First-principles data

Compound  System  Method  Remark  Thermochemical reaction threshold ΔE(0 K) [eV]
electron-attachment-induced dissociation of gaseous BiBr into Br⁻ and a neutral bismuth atom  -  CCSD(T)//ωB97X-D3(BJ)  not checked against measurements  -0.79
gas-phase dissociative electron attachment e⁻ + SiCl2(SMe2) → SiCl(SMe2) + Cl⁻  -  B2GP-PLYP-D3(BJ)//ωB97X-D3(BJ)  not checked against measurements  0.74
the gas-phase ion-pair formation e⁻ + MoCl2(NCMe) → MoCl2⁻ + MeCN⁺ + e⁻  NCMe: acetonitrile  PBE0-D3(BJ)//ωB97X-D3(BJ)  not checked against measurements  11.20
gas-phase EI fragmentation WF2Cl3 + e⁻ → [WF2Cl2]⁺ + Cl + 2e⁻  -  B2GP-PLYP-D3(BJ)//ωB97X-D3(BJ)  not checked against measurements  11.54
the gas-phase dissociative electron attachment e⁻ + V(O)Me3 → V(O)Me2 + CH3⁻  -  PBE0-D3(BJ)//ωB97X-D3(BJ)  not checked against measurements  2.41
the gas-phase ion-pair formation e⁻ + PO(OH)2 → PO(OH)⁺ + OH⁻ + e⁻  -  PBE0-D3(BJ)//ωB97X-D3(BJ)  not checked against measurements  11.71
electron-induced dipolar dissociation of gaseous CH2=NH into H⁻ and HCNH⁺  parent molecule: methanimine  B2GP-PLYP-D3(BJ)//ωB97X-D3(BJ)  not checked against measurements  10.47
gas-phase ion-pair formation e⁻ + ZnMe(SMe) → Zn(SMe)⁺ + CH3⁻ + e⁻  -  r2SCAN-D4//ωB97X-D3(BJ)  not checked against measurements  10.93
electron-impact dissociative attachment of BCl3 gas forming BCl2 and Cl⁻  -  B2GP-PLYP-D3(BJ)//ωB97X-D3(BJ)  not checked against measurements  1.50
AlCl + O⁺ + 2e⁻ channel in the electron ionization of gas-phase AlOCl  -  ωB97M-V//ωB97X-D3(BJ)  not checked against measurements  17.96
GeBrI⁻ formation by electron attachment to gas-phase GeBrI2 with loss of a neutral iodine atom  -  B2GP-PLYP-D3(BJ)//ωB97X-D3(BJ)  not checked against measurements  -0.69
gas-phase dissociative ionization e⁻ + SiMe3(CF3) → SiMe2(CF3) + CH3⁺ + 2 e⁻  -  PBE0-D3(BJ)//ωB97X-D3(BJ)  not checked against measurements  13.85
the gas-phase dissociative ionization e⁻ + Mg(iPr-amd) → Mg⁺ + iPr-amd + 2 e⁻  iPr-amd: N,N'-diisopropylacetamidinato  r2SCAN-D4//ωB97X-D3(BJ)  not checked against measurements  10.02
gas-phase ion-pair formation e⁻ + ZrCl(OMe)2 → ZrCl(OMe)⁺ + OCH3⁻ + e⁻  -  CCSD(T)//ωB97X-D3(BJ)  not checked against measurements  10.27
TaBr + Cl⁺ + 2e⁻ channel in the electron ionization of gas-phase TaClBr  -  r2SCAN-D4//ωB97X-D3(BJ)  not checked against measurements; includes a large, rough spin-orbit shift; a ground state's spin is unsure  18.50
SnCl3⁻ formation by electron attachment to gas-phase SnFCl3 with loss of a neutral fluorine atom  -  ωB97M-V//ωB97X-D3(BJ)  not checked against measurements  0.51